Simulation summary

When AlAs2Na3 (space group Ibam) is calculated with r²SCAN, the shear modulus is 15 GPa and the Young's modulus is 38 GPa.
When In8AsP7 (space group F-43m) is calculated with r2SCAN+rVV10, the shear modulus is 33 GPa and the Young's modulus is 86 GPa.
We ran r²SCAN on H3Li2Pd (space group Immm) and found that its shear modulus is 31 GPa and its Young's modulus is 79 GPa.
We ran r²SCAN on stannite Ag2CdGeSe4 (space group I-42m) and found that its shear modulus is 14 GPa and its Young's modulus is 39 GPa.
We ran r2SCAN+rVV10 on titanyl nitrate (TiO(NO3)2) (space group P21/m) and found that its shear modulus is 14 GPa and its Young's modulus is 34 GPa.
When fergusonite yttrium niobate (space group C2/c) is calculated with r²SCAN, the shear modulus is 63 GPa and the Young's modulus is 167 GPa.
When Fe2Co3Al (space group I4/mmm) is calculated with r²SCAN, the shear modulus is 122 GPa and the Young's modulus is 306 GPa.
We ran r²SCAN on Ni2Si2U (space group I4/mmm) and found that its shear modulus is 76 GPa and its Young's modulus is 194 GPa.